SCAN run on CoCuAl [P3m1] finished: calculated band-gap energy = 0.00 eV
r²SCAN run on CoNiGeSi [Pmm2] finished: lattice constant a = 2.983 Å, unit cell dimension b = 3.358 Å, length of lattice vector c = 4.747 Å, mass per unit volume = 7.626 g cm⁻³, mean nearest-neighbor separation = 2.349 Å, average distance d_avg from Co to the 12 nearest atoms = 2.598 Å
GGA-PBE run on Al₂Ga₂P₃As [Pm], SL with (m, n) = (2, 2) finished: average distance d_avg from Ga to the 4 nearest atoms = 2.412 Å, average distance d_avg from Al to the 4 nearest atoms = 2.406 Å
DFT-LDA run on Ge₄S₂TeSe [Pm], SL with (m, n) = (2, 2) finished: calculated band-gap energy = 0.69 eV